Calculated properties

According to DFT (PBEsol), orthorhombic ordered AlP0.75As0.25 (Pmm2) has a total energy with respect to the Amm2-ordered phase of -0.684 meV per atom.